Simulation summary

| Compound | Space group | Case | Theory | Remark | Result |
|---|---|---|---|---|---|
| non-crystalline GeS₂ | - | reaction Ge-S + HCl → Ge-Cl + H-S of one molecule with one Ge-S bond, at one 2.34 Å bond picked for a low transition state, with the attacked Ge bonded to 2 S, and the leaving S to 2 Ge at an angle of 83° to the bond, before the molecule comes | r2SCAN+rVV10 | a learned potential made the glass | Bader atomic charge Q of the attacked germanium centre 0.88 e; atoms-in-molecules (AIM) net charge of the leaving sulfur -0.77 e |
| trigonal yttrium oxyfluoride | - | Rh_Y, in the growth that favours it most, with chemical potentials relative to the elements of 0 eV for Rh and -7.6 eV for Y | r2SCAN with HSE06 band edges | not checked against measurements | formation energy at the VBM for charge state +3 -1.68 eV; formation energy at the VBM for charge state +2 -1.31 eV; formation energy at the VBM for charge state +1 0.43 eV; formation energy at the VBM for charge state 0 2.69 eV; formation energy at the VBM for charge state -1 5.60 eV; formation energy at the VBM for charge state -2 9.36 eV |
| a-In-Zn-O (cation ratio In:Zn = 1:5) | - | O atom (bonded to 1 In and 3 Zn at 1.96 to 2.25 Å), defect-free, quenched sample 3 | r2SCAN | such values missed their lab check; a learned potential made the glass | oxygen-17 quadrupolar coupling C_Q 2.18 MHz; η (EFG) 0.46 |
| *CH₃N(CH₃)CHCH₂ → *N(CH₃)₂ + *CH₂CH on the Al-terminated (100) facet of NiAl | - | - | r2SCAN+rVV10//rev-vdW-DF2 | not checked against measurements | energy change of the surface reaction, each species adsorbed on its own -0.47 eV |
| subsurface phosphorus occupying an interstitial position in Si-terminated NbSi₂(101̄2) | - | 1.0 P atoms/nm², most stable site up to 2.15 Å deep | BEEF-vdW on rescaled rev-vdW-DF2 geometries | the same calculation in rev-vdW-DF2 missed its lab check on pure metals; a host atom moved far off its site; metastable, as a structure with a displaced host atom lies over 1 eV lower | phosphorus absorption energy (gas reference: PH₃ minus 3/2 H₂, negative for exothermic uptake) 2.26 eV; relative energy vs. surface P 3.65 eV |
| non-crystalline SnO₂ | - | one N2 molecule, at one cell's bottleneck, centred 1.64 Å from the nearest atom of the undisturbed glass, closest contact N to O 2.26 Å | PBE0-D3(BJ) on r2SCAN+rVV10 geometries | not checked against measurements; a learned potential made the glass; for the intact gas, which may also react with the glass; what the saddle joins is unconfirmed; the top is approximate, as no saddle converged | permeation energy barrier ΔE_perm (top of the easiest pathway through the glass, with the free gas as zero) 3.73 eV; diffusion barrier (highest point on the lowest-barrier path through the glass, relative to the lowest-energy site) 2.67 eV |
| niobium mononitride (NbN) | No. 187 | Sc_Nb | PBEsol on r2SCAN geometries | not checked against measurements | dissolution energy of Sc with elemental bulk Sc and Nb as reference states -0.19 eV |
| hydroxylated wurtzite ZnO(0001), with 5.6 bridging OH per nm² | - | Cl atom (in Cl2HSi; bonded to Si; Cl-Si 2.11 Å) of reacted SiHCl3 (split into Cl2HSi (on O) and Cl (on Zn)), coverage 0.92 per nm² | HSE06 ΔSCF on r2SCAN+rVV10 geometries | its lab check passed, but had no case like this; the slab has an unscreened polarization field; the slab's own field lowers the top's lines by roughly 0.2 eV against the substrate's; other products may be lower | E_B(Cl 2p3/2) (adsorbate-free surface E_vac = 0, calibrated to one experimental line) 203.34 eV |
| bare α-Al₂O₃ (11̄02) substrate | - | C atom (bonded to 3 H and C; one of 2 alike) of intact adsorbed acetylacetone (enol), coverage 0.82 per nm² | PBEsol ΔSCF on r2SCAN+rVV10 geometries | at best metastable, as a reacted form is lower | E_B(C 1s) (adsorbate-free surface E_vac = 0, calibrated to one experimental line) 291.26 eV |
| beta-silicon nitride | - | Tc_Si, net spin 0 μB at charge -1 and 1 μB at charge -2 | r2SCAN | such energies were too low in their lab check | vertical luminescence energy for conduction-band electron capture, initial defect charge -1 0.16 eV; vertical photoionization energy for electron emission from charge state -2 1.80 eV; vertical photoluminescence energy for hole capture at charge -2 3.19 eV; vertical absorption energy for exciting a valence band electron to the defect at charge -1 4.82 eV |
| α-cristobalite SiO2(101) with 4.9 NH2 per nm² | - | etch step (*O)SiF3 + HF(g) → *OH + SiF4(g) (HF breaking the last Si-O back bond; once the site has reacted with 2 HF), 1.63 nm² cell | transition-state theory on rev-vdW-DF2//r2SCAN+rVV10 | r2SCAN+rVV10 missed its lab check on barriers; the surface is metastable, as it has a lower form | log10 of the forward rate per vacant site (s⁻¹) from the gas at a reactant partial pressure of 1 Torr and 250 °C -1.0; log10 of the forward rate per vacant site (s⁻¹) from the gas at a reactant partial pressure of 1 Torr and 600 °C 0.2; log10 of the forward rate constant (s⁻¹) at 25 °C, starting from the adsorbed reactant -5.3; log10 of the forward rate constant (s⁻¹) at 250 °C, starting from the adsorbed reactant 2.3; log10 of the forward rate constant (s⁻¹) at 600 °C, starting from the adsorbed reactant 6.4 |
| reaction Ni(CH₂CHCH₂)* → Ni(CH₂CCH₂)* + H* on Ni-terminated δ-Ni₂Si(100) (axes b < a < c) precovered with 8.6 SiCl per nm² | - | 1.05 nm² cell | harmonic transition-state theory on RPBE//rev-vdW-DF2 | the layer rearranges into a lower form than its reference; the layer has a lower arrangement that the search missed; counts from the reactant's rearranged layer; the top may be too high, as its layer is in a higher form than the reactant's; a lower path may have been missed; no saddle, and the path may rise further | log10 k_f(200 °C) in s⁻¹ -31.6; log10 k_f(300 °C) in s⁻¹ -24.1; log10 k_f(400 °C) in s⁻¹ -18.7 |
| layered hexagonal phase of GaN containing zinc at 4.17% and germanium at 4.17% of the cation sites, constrained to stay flat | - | stress-free, one quasi-random Ga44Zn2Ge2N48 cell | r2SCAN | not checked against measurements | unit-cell dimension a 3.301 angstrom; unit-cell parameter c 4.752 angstrom |
| the reaction Hf(N(CH3)2)3(Cp)* → Hf(CH3NCH2)(N(CH3)2)2(Cp)* + H* on Hf/N-terminated HfN(100) | - | - | RPBE//rev-vdW-DF2 | - | apparent activation barrier, referenced to the gas-phase reactant 2.06 eV |
| hexagonal La₂O₃(0001) hydroxylated to 10.0 OH groups/nm² | - | C atom (in C4H12N2Zr; bonded to 3 H and N; one of 4 alike) of the adsorbed product of the step O-H* + O-Zr(NMe2)3* → (O)2Zr(NMe2)2* + HNMe2 (earlier: Zr(NMe2)4 binds at O-H and loses NMe2 as HNMe2), coverage 0.83 per nm² | HSE06 ΔSCF on r2SCAN+rVV10 geometries | not checked against measurements; one of several forms of this termination; the surface is metastable, as it has a lower form; the product may have lower forms; a little less sure, as it converged slowly | ΔBE C 1s vs. isolated Zr(NMe2)4 molecule (C bonded to 3 H and N, 8-atom average) -1.74 eV |
| non-crystalline In–Ga–Zn oxide with [In]:[Ga]:[Zn] = 1:1:2 | - | O atom (bonded to 1 In, 1 Ga and 1 Zn; 2.88 Å from the defect) at two interstitial H from a split H2 (charge 0; as one H on metal and a hydroxyl; the metals nearest to either H are Zn at 1.6 Å, Zn at 2.5 Å, In at 2.6 Å, In at 2.6 Å and In at 2.8 Å) | HSE06 on r2SCAN geometries | such values missed their lab check; a learned potential made the glass | oxygen-17 quadrupolar coupling C_Q 5.97 MHz |